Calculated properties

TiRu2Ge, (110) film, about 8 Å thick by r2SCAN → work function φ 4.33 eV
ZrO2 (zirconium oxide), (001) film, about 8 Å thick, with S for the outermost O by WC → computed lowest direct bandgap 1.587 eV
orthorhombic Nb5Si3 (niobium silicide) in No. 69, Pb dopant on a Nb site (Pb(Nb)) (4-fold site), 1 in 20 by PBEsol → D(E) averaged from about 0.4 eV below to about 0.4 eV above E_F 0.464 states/eV per atom
rhombohedral Sc2GaAl2N5 (scandium gallium aluminum nitride) in No. 160, Cd dopant on an Al site (Cd(Al)) (site 2 of 2), 1 in 8 by PBEsol (remark: doubtful: the moment doesn't fit the electron count, so bands are partly filled on this k-mesh) → net spin magnetisation per cell 0.540 Bohr magnetons, largest local magnetic moment (spin contribution) 0.057 Bohr magnetons